DFT results

At the harmonic transition-state theory on optB88-vdW//rev-vdW-DF2 level, the reaction Ir(C2H4)2(Cp)* → Ir(C2H4)(Cp)* + C2H4* on Ir(211) precovered with 7.7 NH per nm² (slab area 1.82 × 10⁻¹⁴ cm² per cell) (remark: the same calculation in rev-vdW-DF2 missed its lab check on clean surfaces' barriers; an adsorbate's ring lies on the surface, and has nearly left its metal; the barrier may be too high, as the path starts above the reactants' lowest state; DFT didn't follow the whole path; may be too fast, as any rise to the separated fragments isn't counted) shows a log10 of the rate constant of the forward reaction in s⁻¹ at 200 °C of 10.4, a log10 of the rate constant of the forward reaction in s⁻¹ at 300 °C of 10.9 and a log10 of the rate constant of the forward reaction in s⁻¹ at 400 °C of 11.2. According to harmonic transition-state theory on r2SCAN+rVV10//rev-vdW-DF2, the reaction NiF2* → NiF* + F* on Ni/Si-terminated NiSi(010) (axes b < a < c) (remark: the same calculation in rev-vdW-DF2 missed its lab check on barriers) has a log10 of the rate constant of the forward reaction in s⁻¹ at 200 °C of 11.6, a log10 of the rate constant of the forward reaction in s⁻¹ at 300 °C of 11.8, a log10 of the rate constant of the forward reaction in s⁻¹ at 400 °C of 12.0 and a log10 of the site-normalized backward rate constant in s⁻¹ at unit coverages, 300 °C of -2.9.